HSE06@PBE gives the (110) surface plane of K2 Se3 in Cmc2₁, #36 (17.9 Å thick film) an ionisation energy of 4.81 eV.